DFT results

At the r2SCAN+rVV10 level, Hf5Ge3(10-10) (P63/mcm) grown on Bi2GeO5(110) (Cmc21) (remark: this method failed a lab check: work of separation) shows a work of separation of 3.47 J/m^2.
According to HSE06 + spin-orbit coupling, the junction between HgCdS (Hg fraction 0.4375) and CdS on a (001) CdS0.6875Se0.3125 substrate has a conduction-band edge of the second layer above that of the first layer of 0.521 eV, a valence-band edge of the first layer above that of the second layer of 0.289 eV, a calculated band gap Eg of the first layer of 1.229 eV and a calculated band gap Eg of the second layer of 2.039 eV.
According to HSE06 + spin-orbit coupling, the junction between SiGe (Ge fraction 0.6875) and SiGe (Ge fraction 0.8125) on a (001) Ge substrate has a conduction-band edge of the second layer above that of the first layer of 0.142 eV, a valence-band edge of the first layer above that of the second layer of -0.071 eV, a calculated band gap Eg of the first layer of 0.753 eV and a calculated band gap Eg of the second layer of 0.824 eV.
According to r²SCAN, Cd/ZnTe(001) has a γ_int of 0.23 J/m^2.